| compound | system | functional | remark | result |
|---|---|---|---|---|
| asymmetric 22.6° grain boundary (13 -11 3)/(7 13 -9) (Σ13) in L12 Al3Sc | - | DFT-r2SCAN | - | largest Voronoi-vertex distance to the nearest nucleus 2.44 Å |
| (43-73) twin boundary in Mg-type Ru | - | DFT-r2SCAN | a lower structure may exist; may depend on the cell's size | radius of the largest sphere that contains no nucleus 2.16 Å |
| ZrN (B1) Σ3(110)/(114)[1-10] ATGB | - | DFT-r2SCAN | - | radius of the largest sphere that contains no nucleus 2.21 Å |
| (11-27) twin boundary in WC-type TaN | - | DFT-r2SCAN | - | radius of the largest sphere that contains no nucleus 2.07 Å |
| the Σ67 (337)[1-10] symmetric tilt grain boundary in diamond-cubic Ge | - | DFT-r2SCAN | a lower structure may exist; may depend on the cell's size | radius of the largest sphere that contains no nucleus 2.90 Å |
| Σ21 (4-21)[11-2] symmetric tilt grain boundary in rock-salt MgO | - | DFT-r2SCAN | - | radius of the largest sphere that contains no nucleus 2.45 Å |
| Σ3 (110) twist grain boundary in fcc Al | - | DFT-r2SCAN | - | radius of the largest sphere that contains no nucleus 2.15 Å |
| Σ79 (11 1 6)[11-2] symmetric tilt grain boundary in bcc Mo | - | DFT-r2SCAN | - | radius of the largest sphere that contains no nucleus 2.24 Å |
| hcp Ti (10-14)[1-210] symmetric tilt grain boundary | - | DFT-r2SCAN | r2SCAN puts another bulk phase lower; may depend on the cell's size | radius of the largest sphere that contains no nucleus 2.28 Å |
| Σ = 13, (320)[001] symmetrical tilt boundary in f.c.c. Ir | - | DFT-r2SCAN | - | radius of the largest sphere that contains no nucleus 2.21 Å |
| asymmetric 52.2° grain boundary (3 -4 0)/(2 -11 10) (Σ75) in bcc W | - | DFT-r2SCAN | - | largest Voronoi-vertex distance to the nearest nucleus 2.26 Å |
| the asymmetric 21.8° grain boundary (1 -5 3)/(1 -17 5) (Σ21) in CsCl-type RuAl | - | DFT-r2SCAN | a lower structure may exist | largest Voronoi-vertex distance to the nearest nucleus 2.26 Å |
| the (-101) twin boundary in monoclinic HfO2 | - | DFT-r2SCAN | - | radius of the largest sphere that contains no nucleus 2.21 Å |
| Σ9 (111)/(-1-15)[1-10] asymmetric tilt grain boundary in rock-salt TaC | - | DFT-r2SCAN | - | radius of the largest sphere that contains no nucleus 2.18 Å |
| the Σ25 (534)[11-2] symmetric tilt grain boundary in CsCl-type NiAl | - | DFT-r2SCAN | - | radius of the largest sphere that contains no nucleus 1.94 Å |
| Σ11(77-1)/(-5-57)[1-10] asymmetric tilt GB in fcc Ag | - | DFT-r2SCAN | a lower structure may exist; may depend on the cell's size | radius of the largest sphere that contains no nucleus 2.34 Å |
| (21-32) twin boundary of WC (WC structure) | - | DFT-r2SCAN | - | radius of the largest sphere that contains no nucleus 2.04 Å |
| (301) twin boundary in MnP-type NiSi | - | DFT-r2SCAN | - | radius of the largest sphere that contains no nucleus 2.23 Å |
| Σ9 (111)/(-1-15)[1-10] asymmetric tilt grain boundary in fluorite NiSi2 | - | DFT-r2SCAN | a lower structure may exist | radius of the largest sphere that contains no nucleus 2.44 Å |
| Σ41 (443)[1-10] symmetric tilt grain boundary in fcc Cu | - | DFT-r2SCAN | a lower structure may exist; may depend on the cell's size | radius of the largest sphere that contains no nucleus 1.98 Å |
| symmetric tilt grain boundary on the (118) plane about the [1-10] axis in WSi2 (C11b structure) | - | DFT-r2SCAN | - | radius of the largest sphere that contains no nucleus 2.13 Å |
| asymmetric 50.1° grain boundary (2 -3 0)/(-2 8 -7) (Σ39) in fcc Rh | - | DFT-r2SCAN | - | largest Voronoi-vertex distance to the nearest nucleus 2.24 Å |
| (110) twin in C54-type TiSi2 | a < b < c | DFT-r2SCAN | a lower structure may exist | radius of the largest sphere that contains no nucleus 2.33 Å |
| Σ35 (513)[11-2] symmetric tilt grain boundary in bcc Ta | - | DFT-r2SCAN | may depend on the cell's size | radius of the largest sphere that contains no nucleus 2.15 Å |